Nb4GaC2 in R-3m
functional: r²SCAN
a-axis resistivity at room temperature: 26 μΩ-cm
resistivity ρc at room temperature: 26 μΩ-cm

BaSrMgSbAs in No. 36
functional: r²SCAN and r²SCAN+rVV10
frequency of the highest polar LO mode: 261 cm⁻¹

Hf3SiO8 in No. 121, valence-band holes
functional: HSE06 + spin-orbit coupling
Seebeck coefficient S at T = 900 K and doping concentration 1e+18 cm⁻³: 854 uV/K
Seebeck coefficient S at T = 900 K and doping concentration 1e+19 cm⁻³: 655 uV/K
Seebeck coefficient S at T = 900 K and doping concentration 1e+20 cm⁻³: 457 uV/K
Seebeck coefficient S at T = 900 K and doping concentration 1e+21 cm⁻³: 260 uV/K

delafossite YbAgO2
functional: r²SCAN
magnetic moment: 0.00 μB/atom